Simulation summary

Calculations on a chromium dopant on a vanadium site in V-Ir-Zn compound V$_{2}$Ir$_{9}$Zn (P4/mmm) (1 in 8) with PET-OMat-S (machine-learned potential) yield a substitutional energy of 1.1 eV. Calculations on Fe substituting for Ru in Ca2La2Ru (P2/m) (1 in 6) with HSE06 (remark: doubtful: it includes the strain energy of another functional's geometry) yield a substitutional energy of 2.5 eV. With PET-OMat-S (machine-learned potential), we obtain for a niobium dopant on a scandium site in Sc-Co-Al compound Sc$_{2}$CoAl$_{8}$ (P4/mmm) (1 in 8) a substitutional energy of 0.6 eV. With PBEsol, we obtain for a phosphorus dopant on an oxygen site (site 1 of 5) in BaV$_{2}$O$_{6}$ (barium vanadium oxide) (C222) (1 in 18) a substitutional energy of 6.0 eV. With optPBE-vdW, we obtain for a niobium dopant on a hafnium site in HfZr$_{3}$WC$_{5}$ (hafnium zirconium tungsten carbide) (R3m) (1 in 4) (remark: doubtful: it includes the strain energy of another functional's geometry) a substitutional energy of 0.8 eV. With AM05, we obtain for a selenium dopant on a tellurium site (site 5 of 6) in Mg$_{2}$Cd$_{5}$STe$_{6}$ (Cm) (1 in 12) (remark: doubtful: it includes the strain energy of another functional's geometry) a substitutional energy of -0.4 eV. With r2SCAN, we obtain for a gallium dopant on an indium site in AgInSe$_{2}$ (silver indium selenide) (R$\bar{3}$m) (1 in 7) a substitutional energy of 0.5 eV. Calculations on a gallium dopant on a zinc site in ScCo$_{2}$ZnGe$_{2}$ (scandium cobalt zinc germanide) (P$\bar{3}$m1) (1 in 6) with r2SCAN+rVV10 yield a substitutional energy of -0.1 eV. With PBEsol, we obtain for a phosphorus dopant on an arsenic site (next to 2 As and 8 V) in V$_{5}$As$_{3}$ (vanadium arsenide) (C2/c) (1 in 12) a substitutional energy of -1.3 eV. Calculations on Pt substituting for Pd (next to 2 Al, 7 Pd and 4 Sc) in Sc2Pd5Al (Pbam) (1 in 20) with HSE06 (remark: doubtful: it includes the strain energy of another functional's geometry) yield a substitutional energy of -0.5 eV. With PBEsol, we obtain for a silicon dopant on an arsenic site in ScPd$_{4}$As$_{2}$ (scandium palladium arsenide) (P4$_{2}$/mnm) (1 in 8) a substitutional energy of -0.7 eV. With r2SCAN+D3(BJ)-ATM, we obtain for Hg substituting for Al (site 2 of 4) in GaAl7P8 (P-42m) (1 in 14) a substitutional energy of 2.7 eV. With HSE06, we obtain for a manganese dopant on a magnesium site in MgRu$_{2}$Ge$_{2}$ (magnesium ruthenium germanide) (I4/mmm) (1 in 5) (remark: doubtful: it includes the strain energy of another functional's geometry) a substitutional energy of 0.5 eV. Calculations on Sb substituting for Bi in BiTaO4 (Pnc2) (1 in 4) with MACE-MPA-0 (machine-learned potential) yield a substitutional energy of 0.3 eV. With r2SCAN+rVV10, we obtain for a bromine dopant on a silicon site in beta-MoSi$_{2}$ (1 in 18) a substitutional energy of 5.3 eV. Calculations on P substituting for Se (3-fold site) in Pt4CuSe8 (R-3m) (1 in 16) with PBEsol yield a substitutional energy of 0.6 eV. Calculations on a ruthenium dopant on an indium site in YInO$_{3}$ (yttrium indium oxide) (P6$_{3}$cm) (1 in 6) with LDA (remark: doubtful: it includes the strain energy of another functional's geometry) yield a substitutional energy of 3.8 eV. With LDA, we obtain for Bi substituting for Se (next to 4 Zn) in HgZn3Se2Te2 (P3m1) (1 in 8) (remark: doubtful: it includes the strain energy of another functional's geometry) a substitutional energy of 2.4 eV. With PET-OMat-S (machine-learned potential), we obtain for Pb substituting for Zn in zinc-blende ZnS (F-43m) (1 in 16) a substitutional energy of 1.7 eV. With vdW-DF-C09, we obtain for a bromine dopant on a tellurium site (next to 3 Ba, 2 Ca and 1 Sr) in Ba$_{2}$SrCaTe$_{4}$ (barium strontium calcium telluride) (P2/m) (1 in 16) (remark: doubtful: it includes the strain energy of another functional's geometry) a substitutional energy of 0.0 eV. With r2SCAN, we obtain for Cu substituting for Zn in Mg5AgZn2 (Fmmm) (1 in 8) a substitutional energy of 0.0 eV. With r2SCAN+SOC, we obtain for a cadmium dopant on a silicon site in rutile-type SiO$_{2}$ (1 in 16) (remark: doubtful: it includes the strain energy of another functional's geometry) a substitutional energy of 10.9 eV. With r2SCAN+D4, we obtain for a bromine dopant on a selenium site in RbAg$_{3}$Se$_{2}$ (rubidium silver selenide) (P$\bar{3}$m1) (1 in 12) (remark: doubtful: it includes the strain energy of another functional's geometry) a substitutional energy of 0.8 eV. Calculations on As substituting for Sb in Sc4Ge2Sb (I-42d) (1 in 4) with HSE06 yield a substitutional energy of -0.8 eV.